DFT results

Task: estimate the r2SCAN+rVV10 result for B2H6/Mo(110), clean surface (coverage 0.89 per nm², reacted: split into B2H5 (on Mo) and H (on Mo), 2 B-H bonds opened).
Answer: shortest B-Mo bond length between adsorbate and surface 2.29 angstrom and shortest H-Mo bond length between adsorbate and surface 1.87 angstrom